## cubic Mg-Pt-Pd-Al compound MgPtPdAl [F4̄3m]
hybrid DFT (HSE06) results
remark: doubtful: it includes the strain energy of another functional's geometry
heat of formation: -1.0 eV atom⁻¹

## triclinic tin mercury sulfide SnHgS₂ [P1̄]
SevenNet-0 (machine-learned potential) results
remark: doubtful
heat of formation: -0.3 eV atom⁻¹

## monoclinic Sr₂PbB₃P₃O₁₅ [C2]
hybrid DFT (HSE06) results
heat of formation: -2.7 eV atom⁻¹

## hexagonal La-Ni-Cu compound LaNiCu₂ [P6₃/mmc]
PET-OMat-S (machine-learned potential) results
heat of formation: -0.2 eV atom⁻¹